[PBEsol] Ge₅Si₇ (P2), neutral germanium self-interstitial (Geᵢ), 48-atom cell, Ge-rich: E_form = 3.4 eV
[HSE12s] PtPd3 (P-6m2), Au substituting for Pt, 25% Au: DOS near E_F (about ±0.4 eV) = 1.188 states/eV per atom
[r²SCAN] PdScMg₂ (F4̄3m), (110) facet, 7.1 Å film: DOS near E_F (about ±0.2 eV) = 0.786 states/eV per atom
[optPBE-vdW] Pt₉CrNb₂ (P4/mmm), neutral vacancy on the platinum sublattice (V(Pt)) (site 2 of 4), 24-atom cell: DOS near E_F (about ±0.4 eV) = 0.664 states/eV per atom, spin polarization near the Fermi level = 34.17 %, net spin magnetization integrated over the cell = 8.172 μB, maximum local spin moment = 3.352 μB
[PBEsol] In₃Ir₂Ti₃ (P6̄2m), niobium-for-titanium substitution (Nb(Ti)), 1 in 9: substitutional energy = 0.8 eV
[PBEsol] VTiC (I4̄m2), (100) facet, 6.2 Å film: surface energy γ = 2.3 J/m^2
[HSE06] SnZn₂SiO₆ (C2), bismuth-for-tin substitution (Bi(Sn)), 1 in 4: theoretical widest DOS gap near the Fermi level E_F = 1.785 eV, theoretical occupied-unoccupied gap = 1.290 eV, net spin magnetization integrated over the cell = 1 μB, maximum local spin moment = 0.222 μB
[PBEsol] Cu₄Ni₄Rh (I4/mmm), (001) facet, 3.5 Å film: surface energy γ = 2.3 J/m^2
[r2SCAN+rVV10] MnCdBr₄ (R3̄m): a-axis lattice constant = 3.917 Å, cell length c = 37.71 Å
[HSE06] Bi₂ZnBa₂ (Cmc2₁): theoretical VBM–CBM gap = 0.3 eV
[PBEsol] RuIr₂TaSi₂ (I4mm): formation enthalpy = -0.7 eV/atom
[HISS] SnLiBr₃ (R3c), (112̄0) facet, 14.4 Å film: VBM depth below vacuum = 7.1 eV
[PBEsol] Z phase (CrTaN), (100) facet, 12.0 Å film: surface energy γ = 3.6 J/m^2
[r2SCAN+SOC] BaPdP (P-6m2), neutral Pd vacancy, 24-atom cell, from the pure elements (remark: doubtful: it includes the strain energy of another functional's geometry): E_form = 1.2 eV
[BLYP] ordered Mg₀.₅Cd₀.₅Te (Cm), (010) facet, 6.9 Å film: VBM depth below vacuum = 5.1 eV
[HSE06] YLaTe₂O₂ (Aea2): theoretical VBM–CBM gap = 0.0 eV
[LDA] Ag₆LaBa₂, (101̄0)-oriented slab, about 7 Å thick ({11-20} on the underlying hexagonal axes) (remark: doubtful): DOS near E_F (about ±0.2 eV) = 0.691 states/eV per atom
[r²SCAN] HgCs₂Br (Cmcm), (001) facet, 7.7 Å film: mean NN distance = 3.432 Å, extent of the slab's atomic coordinates along the surface normal = 5.559 Å, smallest interatomic separation = 3.063 Å
[r2SCAN+rVV10] MnZrGe₂ (P4/nmm), (101) facet, 10.4 Å film: workfunction = 4.8 eV
[LDA (VWN)+U] PtMnSe₄ (P2/m): maximum local spin moment = 3.923 μB
[BEEF-vdW] ordered In₀.₈Ga₀.₂As (I4̄m2), neutral gallium on the indium site (Ga(In)) (site 1 of 2), 30-atom cell, from the pure elements (remark: doubtful: it includes the strain energy of another functional's geometry): E_form = -0.4 eV
[HSEsol+SOC] Y₂CBr₂ (R3̄m), free-standing 2D crystal, 2 layers: E_vac − E_CBM = 4.7 eV
[PBEsol] Ba2GeNAs (P21/m), neutral As vacancy, 40-atom cell, from the pure elements: E_form = 1.9 eV
[LDA] Zn₁₂CuAg₃ (P4/mmm): DOS near E_F (about ±0.4 eV) = 0.282 states/eV per atom
[HSE06] Ga₃NP₂ (Imm2), (010) facet, 5.5 Å film: VBM depth below vacuum = 6.0 eV
[rSCAN] CuAsO₄ (I4₁md), (110) facet, 9.0 Å film: VBM depth below vacuum = 7.9 eV
[AM05] δ-TaNO: theoretical widest DOS gap near the Fermi level E_F = 1.428 eV, theoretical occupied-unoccupied gap = 1.428 eV; vs experiment: TaNO (P21/c): band gap 2.5 eV
[r2SCAN+D3(BJ)] ordered GaTe₀.₂₅Se₀.₇₅ (P2₁/m), neutral vacancy on the gallium sublattice (V(Ga)) (site 1 of 4), 32-atom cell: average outward displacement of the defect's nearest neighbors = -0.268 Å, greatest distance moved by any host atom = 1.197 Å
[AM05] BiCuMg₁₄ (P6̄m2), lithium-for-magnesium substitution (Li(Mg)) (next to 12 Mg), 1 in 28: DOS near E_F (about ±0.4 eV) = 0.414 states/eV per atom
[MS0] Sn₂Pd₄La (P4₂/mnm) (remark: doubtful: it includes the strain energy of another functional's geometry): formation enthalpy = -0.8 eV/atom
[SCAN0] Cd₆Sr₂RaAs₆ (P3̄1m): theoretical VBM–CBM gap = 1.6 eV
[MS2] ordered Cs₀.₇₅K₀.₂₅Au (Im3̄m): theoretical VBM–CBM gap = 0.3 eV